First-principles data

Compound, Symmetry, Method, Volume [Å³/atom]
PbTiSrBaO6, #25, r2SCAN, 14.1
PdCoPt6Si8, #6, PBEsol, 14.4